r²SCAN gives the Σ3 [1-10] asymmetric tilt CSL boundary joining the (11-1) and (-1-15) planes in diamond-cubic carbon (remark: not checked against measurements) a work of separation of the perfect crystal along the grain boundary planes of 12.16 J/m^2.

HSE06 on r²SCAN geometries gives an O atom (bonded to 1 In, 1 Ga and 1 Zn; 3.12 Å from the defect) at interstitial H (charge +1; as a hydroxyl; nearest metals Ga at 2.4 Å, Zn at 2.4 Å, Zn at 2.6 Å, Zn at 2.9 Å and Zn at 3.2 Å) in amorphous InGaZnO4 (cooled at 270 K/ps) (remark: such values missed their lab check; a learned potential made the glass) a C_Q (e²qQ/h) of ¹⁷O of -5.64 MHz.

r²SCAN+rVV10 predicts that a free-standing (010) film of 3 cation layers cut from monoclinic (P21/c) ZrO2 (bare) (remark: not checked against measurements; it may have no barrier to the lower form; only metastable; the k-mesh can miss a band edge) has a depth of the bulk conduction band minimum below the mean vacuum level of the two faces of 4.01 eV.

r²SCAN gives substitutional Al on the Ni site at the Σ3 (111)[1-10] symmetric tilt grain boundary of CsCl-type NiAl (Ni site at 2.6 Å from the GB plane, 1 antisite/0.57 nm²) (remark: not checked against measurements) a solute segregation energy, referenced to a substitutional site in bulk NiAl (negative values favour segregation) of -0.41 eV.

optB88-vdW//r²SCAN+rVV10 gives the reaction [C5H6O2]H* + Hf(OtBu)4 → [C5H6O2]Hf(OtBu)3* + tBuOH (Hf(OtBu)4 = tetrakis(tert-butoxo)hafnium) at a full inhibitor layer of acetylacetone (enol) (bound by Hacac → C5H7O2* + ½ H2; 2.5 per nm²), less one molecule per cell, on bare Ru(0001) slab (1.57 nm² of surface per supercell) (remark: not checked against measurements) a ΔE_rxn (separated reactants → adsorbed products) of -0.97 eV.

scalar-relativistic MP2 gives the isolated neutral Li–Hf diatomic system (energies in the center-of-mass system, collision at zero impact parameter, lowest state found) (remark: not checked against measurements; lacks spin-orbit coupling, which matters here) a classical turning point at 1 eV of 1.993 Å, a classical turning point at 3 eV of 1.614 Å, a classical turning point at 10 eV of 1.279 Å, a classical turning point at 30 eV of 1.009 Å and a classical turning point at 100 eV of 0.739 Å.

HISS gives one Cl atom replacing one O atom in a-In2O3 (in place of an O atom that was bonded to four In atoms at 2.12, 2.15, 2.17 and 2.47 Å) (remark: a learned potential made the glass; not checked against measurements; one site in one model) an O-vacancy filling reaction energy vs. ½Cl2 (q_empty = 0, q_filled = +1, EF at CBM, favorable below zero) of -2.14 eV and an O-vacancy filling reaction energy vs. ½Cl2 (q_empty = +2, q_filled = +1, EF at CBM, favorable below zero) of -1.96 eV.

PBE0-D3(BJ)//ωB97X-D3(BJ) gives the gas-phase dissociative electron attachment e⁻ + CH3CF3 → CF3CH2⁻ + H (parent molecule: 1,1,1-trifluoroethane) (remark: not checked against measurements) a thermochemical reaction threshold ΔE(0 K) of 3.03 eV.

r²SCAN+rVV10 gives one HF molecule in organosilicate glass (SiCOH) with 25% of its bridges as Si-CH2-Si (Si32C16O48H32 model) (at rest in the lowest-energy site of one cell, centered 2.26 Å from the nearest atom of the pristine glass, shortest contact H–O 1.65 Å) (remark: the glass is a bond-switching model) a highest harmonic frequency of the guest (host atoms fixed) of 3430 cm-1, a 2nd highest harmonic frequency from the guest-only partial Hessian of 810 cm-1, an ω_harm of the guest (3rd highest mode, fixed host) of 700 cm-1, a 4th highest harmonic vibrational wavenumber of the guest in the rigid glass of 190 cm-1, a 5th highest harmonic vibrational wavenumber of the guest in the rigid glass of 90 cm-1 and a 6th highest harmonic vibrational wavenumber of the guest in the rigid glass of 30 cm-1.

r²SCAN on r²SCAN+rVV10 geometries predicts that a P atom (bonded to 3 H, and to Hf of the surface) of intact adsorbed PH3 on hydroxylated monoclinic HfO2 (-111) facet with 2.3 terminal OH and 2.3 μ-OH groups per nm² (adsorption density 0.76 nm⁻²) has a Bader charge on P in the ground state of 1.48 e, a final-state Bader charge of P, including the core-hole charge of 0.34 e and a Bader electrons gained by the adsorbate upon core-hole creation (overestimates the charge transfer) of 0.19.

PBEsol + transition-state theory with r²SCAN vibrations gives Al3Lu (space group Pm-3m) (0.2 at.% excess Lu) (remark: the same calculation in r2SCAN missed its lab check on diffusion in compounds; a lower path may exist) a diffusion activation energy Q at 300 °C for net transport of entire formula units (not tracer diffusion) of 1.80 eV, a log10 D of whole formula units (D in cm²/s, net transport, not tracer) at 100 °C of -27.7, a log10 D of whole formula units (D in cm²/s, net transport, not tracer) at 300 °C of -19.2 and a log10 D of whole formula units (D in cm²/s, net transport, not tracer) at 400 °C of -16.8.

harmonic transition-state theory on r²SCAN+rVV10//rev-vdW-DF2 gives RhH(PF3)2(a) → RhH(PF3)(a) + PF3(a) on the rhodium (111) surface (remark: the same calculation in rev-vdW-DF2 missed its lab check on barriers; a ligand is bound by another atom than usual; the slab's lower magnetic state isn't used) a log10 of the reverse rate constant in s⁻¹ at 300 °C, per site at unit coverages of 9.3.

LAK on r²SCAN geometries gives an O atom (bonded to 1 In and 2 Ga; 3.40 Å from the defect) at interstitial H (charge +1; as a hydroxyl; nearest metals Zn at 2.5 Å, In at 2.6 Å, Ga at 2.6 Å, In at 3.3 Å and Ga at 3.4 Å) in amorphous mixed oxide of indium, gallium and zinc in the atomic proportions 4:2:3 (remark: such values missed their lab check; a learned potential made the glass; includes a lasting rearrangement of the glass) a C_Q (e²qQ/h) of ¹⁷O of 5.74 MHz.

HSE06+rVV10 on r²SCAN+rVV10 geometries gives one Ru atom on a perfect, vacancy-free 1H-MoSe2 ML sheet (freestanding) (remark: the same calculation in r2SCAN+rVV10 missed its lab check) an energy at the penetration transition state, referenced to the free atom of -1.09 eV.

r²SCAN predicts that V_O in a-In-Zn-O (In:Zn = 2:1) (mean of O bonded to 1 In and 3 Zn) (remark: a learned potential made the glass; not checked against measurements) has a site energy relative to the O-site mean in charge state +2 of 0.01 eV.

r²SCAN+rVV10 predicts that one Cr atom on free-standing monolayer 1H-MoS2 with Nb in place of one Mo (at the transition state for passing through) has a magnitude of z relative to the sheet midplane of 0.44 Å, a q_Bader(Cr) of 0.88 e, a Hirshfeld magnetic moment of Cr of 1.15 Bohr magnetons, a net spin magnetization of 1 Bohr magnetons, a shortest Cr–S interatomic distance of 2.23 Å and a shortest Cr–Mo interatomic distance of 2.24 Å.

PBE0-D4//rev-vdW-DF2 predicts that solid Zn(C9H16NO2)2 (C9H16NO2 has SMILES COCCCN=C(C)C=C(C)[O-]) (molecular solid crystallizing in P2/c, primitive cell containing 2 formula units) (remark: the same calculation in rev-vdW-DF2 missed its lab check on differences between like compounds; melting and decomposition are ignored; this method overstates metal-organics' vapor pressures, on average over tenfold; a very soft mode may overstate the entropy and pressure) has a log₁₀(P_sat/Pa) at 25 °C of -2.1, a log₁₀(P_sat/Pa) at 125 °C of 3.9, a log₁₀(P_sat/Pa) at 175 °C of 5.9, a log₁₀(P_sat/Pa) at 225 °C of 7.5 and a sublimation temperature at 1 Torr vapor pressure of 362 K.

RPBE//rev-vdW-DF2 predicts that the carbon-depositing step CC(O)CC(C)O* → CC(O)CCO* + C* on the (321) face of molybdenum has an Ea from the adsorbed reactant of 1.17 eV.

r²SCAN+rVV10 gives the clean Al(100) surface after uptake of 18.9 Cl atoms/nm² (periodic surface cell, 1.27 nm² in area) (remark: a rebuilt layer, which a real surface needn't reach) a N_broken (back bonds, per cell) of 56.

r²SCAN ΔSCF on HSE06+D3(BJ) geometries gives an O atom (bonded to 3 Al at 1.74 to 1.87 Å; 6.4 Å into the amorphous Al2O3 from the interface) in a stack of amorphous Al2O3 on monolayer MoS2 (remark: atoms' shifts narrowly missed their lab check; one small model of the interface) an O 1s binding energy shift relative to the average inside the amorphous Al2O3 of 0.20 eV.

r²SCAN+rVV10 gives an N atom (in C12H29HfN3; bonded to 2 C and Hf; N-C 1.38 to 1.46 Å, N-Hf 2.10 Å) of the adsorbed product of the step O-Hf(NEt2)3* + H → O-Hf(NEt2)2(NEtCHMe)* + H2 (earlier: Hf(NEt2)4 binds at O-H and loses NEt2 as HNEt2) on α-cristobalite SiO2(101) with 4.9 Q³ silanols/nm² (adsorption density 0.61 nm⁻²) (remark: the product may have lower forms) a Δz above the uppermost heavy atom of the adsorbate-free surface of 2.3 Å.

r²SCAN+rVV10 gives the reaction [C2H5S]* + MoCl5 → Cl* + [C2H5S]MoCl4 at a full inhibitor layer of ethanethiol (bound by EtSH + OH* → C2H5S* + H2O; 4.5 per nm²) on a-Al2O3 with an OH site density of 7.2 sites/nm² (1.11 nm² of surface per supercell) (remark: not checked against measurements; one patch of a glass that a learned potential made; the slab has a lower form) a ΔE_rxn (separated reactants → adsorbed products) of -1.21 eV and a ΔEr for non-interacting reactants going to non-interacting products of -0.83 eV.

ωB97M-V//PBE0-D3(BJ) predicts that the gas-phase reaction W(OEt)6 → WH(OEt)5 + MeCHO (remark: not checked against measurements) has an enthalpy of activation at 298 K (one step) of 222.1 kJ mol⁻¹, a Δ‡G (one step, 298 K, 1 bar) of 226 kJ mol⁻¹, a Δ‡G (one step, 500 K, 1 bar) of 228 kJ mol⁻¹ and a Δ‡G (one step, 700 K, 1 bar) of 229 kJ mol⁻¹.

ωB97X-D3(BJ) predicts that gaseous Hf(SiH3)(OMe)3⁺ (doublet, cation of: trimethoxo(silyl)hafnium) has an interatomic distance d(Hf-Si) of 2.996 Å, a distance between the central Hf atom and a coordinating O atom of 1.891 Å, an angle O-Hf-O of 116 degrees, a narrowest O–Hf–Si angle of 101 degrees and a largest O–Hf–Si bond angle of 102 degrees.

DD-RSH-CAM predicts that C_S in wurtzite CdS (space group P63mc) (remark: a charge may not be stable) has an E(1-/2-) - E_VBM of 2.52 eV and an E_CBM - E(1-/2-) of 0.29 eV.

rev-vdW-DF2 gives Co/Si-terminated CoSi(100) with adsorbed SiCH2CHCH2 a net QTAIM charge on the adsorbate of 0.07 e, a ΔWF on adsorption, 1.17 nm² per adsorbate of -0.42 eV and a top harmonic vibrational frequency of the adsorbed species of 3083 cm-1.

HSE06+rVV10 on r²SCAN+rVV10 geometries gives one Zn atom on substrate-free monolayer 1H-WS2 with an isolated O_S point defect in the top S sublayer (remark: not checked against measurements) an energy barrier for penetration through the sheet from above, measured from the landing site of 6.17 eV and a ΔE‡ for upward passage through the sheet, relative to the landing site on the lower face of 6.06 eV.

RPBE + transition-state theory with a kT/h prefactor predicts that •Si≡(Ge,O,Si) dangling bond near the interface of the HfO2/SiO2/Si0.75Ge0.25(001) stack with the Si0.75Ge0.25 strained to Si (0.6 Å into the Si0.75Ge0.25 from interface 1, the upper (001) face of Si0.75Ge0.25 against SiO2, total charge 0, reaction: Si-H → H in one of that atom's back bonds) (remark: one path at one site in one model; the same calculation in HSE06 missed its lab check) has a log10 of the ZPE-corrected forward rate constant in s⁻¹ at 125 °C of -11.8 and a log10 of the ZPE-corrected forward rate constant in s⁻¹ at 400 °C of -1.5.

r²SCAN gives P at the Rh(111)/TiN(111) coincidence interface with Ti-terminated TiN (one solute per 1.00 nm² of interface, lattice-matched at 16:13 surface cells with a 13.9° twist, mismatch strain of -0.4% and -0.4% taken up by TiN) (remark: not checked against measurements; an idealized interface, with no sites tried inside the TiN) an energy change on moving the solute from a substitutional site in bulk Rh to the most stable segregation site of -0.62 eV.

ωB97X-D3(BJ) predicts that the transition state of the gas-phase protolysis Ni(CH2CHCH2)2 + HCOOH → Ni(CH2CHCH2)(HCOO) + CH3CHCH2 (singlet path) has an imaginary frequency magnitude of 1235 cm-1, a Ni–H distance for the extra bond between the two reactants of 1.90 Å, a MBO of the extra Ni–H bond between the two reactants of 0.16 and a net charge of the first reactant fragment from Hirshfeld population analysis of 0.20 e.

r²SCAN+rVV10//ωB97M-V predicts that the gas-phase reaction Co(tmeda)Cl2 → Co(CH3N(CH2)CH2CH2N(CH3)CH3)Cl + HCl (tmeda: tetramethylethylenediamine) (remark: the same calculation in ωB97M-V missed its lab check on main-group barriers; the saddle lies below the separated products; a bond opens before this saddle, over an unknown barrier) has an activation enthalpy at 298 K (one step) of 211.6 kJ mol⁻¹.

ωB97X-D3(BJ) gives the gas-phase silylation SiH2Cl2 + SiHCl3 → SiH2ClSiCl3 + HCl a ΔSr(T = 298 K, P = 1 bar) of -8.4 J/(mol K) and a ΔZPVE from reactants to products of -7.7 kJ mol⁻¹.